DFT results

Q: What does r2SCAN give for ScZr4Ge3 (space group I4/mcm)?
A: The bulk modulus is 120 GPa.

Task: estimate the r2SCAN+rVV10 result for ordered Mg₀.₇₅Hg₀.₂₅Te (space group I-42m, tetragonal).
Answer: formation energy -0.8 eV per atom

Task: estimate the r2SCAN+rVV10 result for Ag₂HgGeTe₃Se (space group Cm, monoclinic).
Answer: net magnetic moment 0.0 μB per atom

Task: estimate the r2SCAN result for the (112) surface of CrW2N3 (space group Cmcm).
Answer: surface energy 2.2 J/m²

Q: What does r2SCAN give for Pt₈CuAg₁₃Au₂ (space group Cm, monoclinic)?
A: The calculated band gap is 0.0 eV.

Q: What does r2SCAN+U give for La4Zn3O9 (space group Cc)?
A: The net magnetic moment is 0.0 μB per atom.

Q: What does a learned potential, on a structure that the potential relaxed and DFT didn't give for Mg₄Ti₃O₁₀ (space group I4₁/a, tetragonal)?
A: The volume by a learned potential, on a structure that it relaxed and DFT didn't is 10.94 Å³ per atom, the formation energy by a learned potential, on a structure that it relaxed and DFT didn't is -3.183 eV per atom and the energy above rivals by a learned potential, on a structure that it relaxed and DFT didn't is 59 meV per atom.

Q: What does r2SCAN+rVV10 give for K4CuAgBi2 (space group C2/m)?
A: The formation energy is -0.3 eV per atom.

Task: estimate the r2SCAN result for Ca2HfTiO6 (space group R-3).
Answer: net magnetic moment 0.0 μB per atom

Task: estimate the r2SCAN result for Lu₄Te₅ (space group P-1, triclinic).
Answer: net magnetic moment 0.0 μB per atom

Q: What does r2SCAN give for CsAg2Te2 (space group P-1)?
A: The density is 5.74 g/cm³ and the energy above competing phases is 17 meV/atom.

Task: estimate the r2SCAN result for CuSb (space group P-3m1, trigonal) (NSP calculation).
Answer: formation energy 0.2 eV per atom